Simulation summary

compound & symmetry & case & theory & remark & result \\
\hline
BaMgPd2Zn2 & P-3m1, #164 & - & WC & - & DOS near EF (about ±0.2 eV) 0.409 states/eV per atom \\
RuPt & Pm-3m & - & r²SCAN & - & DOS near EF (about ±0.2 eV) 1.351 states/eV per atom; average vF 4.227 10⁵ m/s \\
ordered Zr0.5Ti0.5B2 & P6/mmm, #191 & - & r²SCAN & - & DOS near EF (about ±0.2 eV) 0.120 states/eV per atom; intraband plasma frequency ωp (isotropic average) 4.085 eV; free-carrier plasma energy in the ab plane 4.266 eV; Drude plasma energy ħω_p along the c axis 3.697 eV; ρ × λ (directional average) 22.69 10⁻¹⁶ Ω m²; ρ0λ within the basal plane 20.28 10⁻¹⁶ Ω m² \\
ZrCr5Ga2 & P-4m2, #115 & - & SCAN & - & DOS near EF (about ±0.2 eV) 0.795 states/eV per atom \\
Ta2Si & I4/mcm, #140 & (110) plane strained biaxially by -2.4% & optB86b-vdW & - & DOS near EF (about ±0.2 eV) 0.537 states/eV per atom \\
Nb3Ru2Mo & Amm2, #38 & - & r²SCAN & - & DOS near EF (about ±0.2 eV) 0.768 states/eV per atom; intraband plasma frequency ωp (isotropic average) 4.973 eV; ρ × λ (directional average) 10.05 10⁻¹⁶ Ω m² \\
RbAuS & P-6m2, #187 & at the lattice parameters of RbAgS & PBEsol & - & DOS near EF (about ±0.2 eV) 0.066 states/eV per atom \\
AgSn2 & P63/mmc, #194 & - & HSEsol & - & DOS near EF (about ±0.2 eV) 0.389 states/eV per atom \\
RuPd5 & P-62m & +3% uniaxial strain along [11-20] & SCAN+rVV10 & - & DOS near EF (about ±0.2 eV) 1.784 states/eV per atom; strain-induced change in total energy 7.535 meV per atom; σ (uniaxial, tension positive) 5.413 GPa \\
Sr2CaAg & P4mm & - & HSE06 & - & DOS near EF (about ±0.2 eV) 0.862 states/eV per atom \\
A15 Nb3Si & Pm-3n, #223 & +1% strain applied along the [110] axis & optB86b-vdW & - & DOS near EF (about ±0.2 eV) 1.357 states/eV per atom; strain-induced change in total energy 0.993 meV per atom; σ (uniaxial, tension positive) 1.928 GPa \\
AgLuZn & P-62m, #189 & - & HSE06 & doubtful & DOS near EF (about ±0.2 eV) 0.479 states/eV per atom \\
LaGaSi2 & P-3m1, #164 & at the lattice parameters of LaAlSi2 & SCAN & - & DOS near EF (about ±0.2 eV) 0.382 states/eV per atom \\
In3As2S & P-3m1, #164 & - & PBEsol+SOC & - & DOS near EF (about ±0.2 eV) 0.273 states/eV per atom \\
Cu2MoBr6 & R-3, #148 & (0001) plane strained biaxially by -1.2% & PBEsol+SOC & - & DOS near EF (about ±0.2 eV) 0.483 states/eV per atom; largest local magnetic moment (spin contribution) 1.790 Bohr magnetons; maximum on-site orbital magnetic moment (absolute value) 0.060 Bohr magnetons \\
In2TiAlSb2P2 & P1 & - & PBEsol & - & DOS near EF (about ±0.2 eV) 0.431 states/eV per atom; spin polarization P close to the Fermi level 68.73 %; largest local magnetic moment (spin contribution) 0.631 Bohr magnetons \\
Mg2ScPd2 & C2/m & - & HSE12 & - & DOS near EF (about ±0.2 eV) 0.285 states/eV per atom \\
Ga3Al2N4P & R3m, #160 & (10-10) plane strained biaxially by -1% & r2SCAN+D3(BJ) & - & DOS near EF (about ±0.2 eV) 0.062 states/eV per atom; strain-induced change in total energy 2.581 meV per atom; direction-averaged in-plane stress σip (positive for tension) -3.446 GPa \\
Mg2Cd2S3Te & Cmmm, #65 & - & r²SCAN & - & DOS near EF (about ±0.2 eV) 0.062 states/eV per atom; polycrystalline shear modulus in the Voigt-Reuss-Hill approximation 37.93 GPa; Hill Young's modulus EH 96.71 GPa; VRH Poisson's ratio 0.275; longitudinal wave velocity of the polycrystalline aggregate 5.016 km s⁻¹; polycrystalline transverse sound velocity 2.795 km s⁻¹ \\
1T-PdSe2 & P-3m1 & +0.75% shear strain between [0001] and [1-100] & LDA & - & DOS near EF (about ±0.2 eV) 0.414 states/eV per atom; average vF 5.130 10⁵ m/s; strain-induced change in total energy 0.089 meV per atom; shearing stress (τ) 0.248 GPa \\
HfNi & Cmcm, #63 & at the lattice parameters of HfPd & PBEsol & - & DOS near EF (about ±0.2 eV) 0.700 states/eV per atom; average vF 2.958 10⁵ m/s; intraband plasma frequency ωp (isotropic average) 3.283 eV; ρ × λ (directional average) 15.80 10⁻¹⁶ Ω m² \\
Ti2Rh & I4/mmm, #139 & (001) plane strained biaxially by -3.6% & HSE06 & doubtful: the average over energy may be far from the value at the Fermi level itself, and can even change the other way & DOS near EF (about ±0.2 eV) 0.348 states/eV per atom \\
Fe7Al2 & P-3m1, #164 & - & LDA & - & DOS near EF (about ±0.2 eV) 1.038 states/eV per atom; spin polarization P close to the Fermi level -3.99 %; largest local magnetic moment (spin contribution) 2.175 Bohr magnetons \\
Nb3Rh & Pm-3n, #223 & (001) plane strained biaxially by +0.75% & r²SCAN & - & DOS near EF (about ±0.2 eV) 0.657 states/eV per atom; strain-induced change in total energy 2.596 meV per atom; direction-averaged in-plane stress σip (positive for tension) 3.242 GPa \\